Simulation summary

CaY2Pt3 [P4/mmm, #123] | MACE-MPA-0 (machine-learned potential) | c44 33.63 GPa | Voigt-Reuss-Hill Poisson ratio ν_VRH 0.314 | longitudinal sound velocity vl (polycrystalline) 3.510 km s⁻¹ | aggregate shear-wave velocity VS 1.826 km s⁻¹ | θD from the mean sound velocity 218.5 K